Calculated properties

[r2SCAN] Ir₂EuBa₇O₁₂ (R32): effective hole mass parallel to the ab plane = 16 m_0, hole effective mass along c = 15 m_0